According to DFT-r2SCAN, HgInGaTe4 [I-4, No. 82] has a formation energy of -0.4 eV/atom.